Compound & Symmetry & System & Functional & Remark & Result \\
\hline
CoCu$_4$Ta & F$\bar{4}$3m & at the lattice parameters of TaIrCu$_4$ & PET-OMat-S (machine-learned potential) & without LO-TO splitting & highest phonon wavenumber at q = 0 (without LO–TO splitting) 385 1/cm \\
Cd$_5$S$_3$SeTe$_2$Zn & Cm & (010) in-plane biaxial strain of -1% & r2SCAN meta-GGA & - & atomic volume 28 A^3/atom \\